Calculations on interstitial chlorine just below the silicon-terminated (10$\bar{1}$2) surface of TaSi$_2$ (Cl areal density 1.0 nm⁻², energetically preferred site between 2.15 and 4.3 Å deep) with r2SCAN+rVV10 on rescaled rev-vdW-DF2 geometries (remark: the same calculation in rev-vdW-DF2 missed its lab check on pure metals; metastable, as a structure with a displaced host atom lies over 1 eV lower; reference state: a host atom moved far off its site) yield an energy relative to adsorbed Cl of 8.61 eV.